First-principles data

PBEsol on HSE06 geometries run on monoclinic HfO2 in P21/c, Os on Hf's site, charge +3, spin 1/2, about C1 symmetry, nucleus: Os with 7 O at 1.83 to 2.16 Å, part of the defect and with the most spin finished: net unpaired spin inside the atomic Voronoi polyhedron = 0.562 electrons